Within r2SCAN+rVV10, Cs3AsS3 (P2_13, cubic) is found to have a net moment of 0.00 μB per atom.

Within r2SCANh, of the electrons alone, at long wavelengths, CdSn3GeTe2Se3 (P3m1, trigonal) is found to have a birefringence of 0.618 and a refractive index of 4.081.

Y5Sn2Se5 (I4/mmm, tetragonal) was studied in r2SCAN, for the best-conducting or the mean polarisation (remark: above a zero of ε1 at 2.04 eV that is too damped to count), where its energy of the lowest plasmon for the best-conducting or the mean polarisation equals 16.17 eV.

HfTi2O6 (P4_2/mnm, tetragonal) was studied in Meep, on r2SCAN with the gap of HSE06, where its efficiency of a flat lens's zone at 532 nm equals 52 %.

Within r2SCAN, for one domain at 0 K, AcN (P6_3mc, hexagonal) is found to have a size of the longitudinal piezoelectric coefficient d along c of 53.3 pC/N.

Cs3CuSi4 (Pmmn) was studied in HSE06, where its net moment equals 0.00 μB per atom.

Within r2SCAN, Cs2SrSnO3 (P21/m) is found to have a volume of 25.3 Å³ per atom.

Ba2Mg2TiP4 (P4_2/mcm, tetragonal) was studied in r2SCAN+rVV10, where its volume equals 25.5 Å³ per atom.

Within r2SCAN+rVV10, SrZn2Sb2 (Pnma, orthorhombic) is found to have a bulk modulus of 47 GPa.

Ge3Se2S (P2_1/m, monoclinic) was studied in r2SCAN+rVV10, where its net moment equals 0.00 μB per atom.

Ir4Si3As (Cmc2_1, orthorhombic) was studied in a learned potential, on a structure that the potential relaxed and DFT didn't, where its volume by a learned potential, on a structure that it relaxed and DFT didn't equals 14.42 Å³ per atom, its formation energy by a learned potential, on a structure that it relaxed and DFT didn't equals -0.575 eV per atom and its energy above rivals by a learned potential, on a structure that it relaxed and DFT didn't equals 45 meV per atom.

CsFe2Te2 (Cmmm, orthorhombic) was studied in r2SCAN (remark: the magnetic order is undecided), where its net moment equals 0.00 μB per atom.

Within r2SCAN+D4, TiS2 (R-3m, rhombohedral) is found to have a shear modulus of 20 GPa and a Young's modulus of 50 GPa.

Within r2SCAN+rVV10, a (101) slab of CuPd3O4 (Pmna, orthorhombic) is found to have a surface energy of 1.67 J/m².

Cu2SiS3 (Cmc2_1, orthorhombic) was studied in HSE06, where its net moment equals 0.00 μB per atom.

Within Boltzmann equation in r2SCAN+rVV10, Tl2HgSnTe4 (I-42m, tetragonal) (temperature: 300) is found to have a mean lattice thermal conductivity in r2SCAN with dispersion forces at 300 K of 0.30 W/(m K), a lattice thermal conductivity in its worst direction at 300 K by the Boltzmann equation in r2SCAN of 0.24 W/(m K), a ratio of the best direction's lattice thermal conductivity to the worst's at 300 K by the Boltzmann equation in r2SCAN of 1.82, a mean width of the phonons, as a share of their frequency, at 300 K by the Boltzmann equation in r2SCAN of 7.89 % and a share of the lattice thermal conductivity that is tunnelling between modes at 300 K by the Boltzmann equation in r2SCAN of 22.52 %.

Within r2SCAN+rVV10, ordered Ba1.5Sr1.5Ag2Te7 (P-3, trigonal) is found to have a bulk modulus of 38 GPa.

Within r2SCAN, Sc4RuGa3 (P4/mmm, tetragonal) is found to have a bulk modulus of 97 GPa.

In3S4 (R-3m, rhombohedral) was studied in anisotropic Eliashberg theory in PBEsol, where its superconducting temperature by anisotropic Eliashberg theory equals 1.3 K.

Within r2SCAN, GeB5As4 (I-4, tetragonal) (spin-orbit: if heavy) is found to have a resistivity at 300 K of a square wire 8 nm wide in r2SCAN, with any correction for spin-orbit coupling of 40.5 μΩ cm.

Within r2SCAN, Zn4(NH2)4ClF3 (Cm, monoclinic) is found to have a density of 2.57 g/cm³ and a cohesive energy of 3.31 eV/atom.

CsCuHfTe3 (P21/m) was studied in r2SCAN+rVV10, where its net moment equals 0.00 μB per atom.

The (001) surface of Fe2RuTe3Se3 (P212121) (no spin) was studied in r2SCAN+rVV10, where its surface energy equals 1.05 J/m².

NaSc3C (Pm-3m) (no spin) was studied in r2SCAN, where its volume equals 20.5 Å³ per atom.

TaNb2N4 (I4/mmm) was studied in PBEsol, where its bulk modulus equals 305 GPa.

Within r2SCAN, YGeSbTe4 (Pnma, orthorhombic) is found to have an energy of formation of -0.62 eV per atom.

Hf2(CN2)N2 (P-3m1) was studied in r2SCAN, where its electronic permittivity by r2SCAN equals 5.95.

Within phonons alone in r2SCAN, at 300 K, Sc3ZnH4 (P4/mmm, tetragonal) (spin-orbit: if heavy) is found to have a phonon-limited resistivity at 300 K of 21.36 μΩ cm and a mean free path of electrons at 300 K in r2SCAN, with any correction for spin-orbit coupling of 6.5 nm.

Ti3Sn11O7 (P1) was studied in r2SCAN, where its density equals 5.28 g/cm³, its energy above competing phases equals 70 meV/atom, its cohesive energy equals 4.81 eV/atom and its states at Fermi level equals 0.00 per eV per atom.

Hf2TiTc (Fm-3m, cubic) was studied in PBEsol (remark: the magnetic order is undecided), where its net moment equals 0.00 μB per atom.

A (01-12) slab of RbKAs (R-3m, rhombohedral) was studied in r2SCAN, where its surface energy equals 0.28 J/m².

Mg2CdTe3 (Imm2, orthorhombic) was studied in HSE06, where its computed band gap equals 2.69 eV.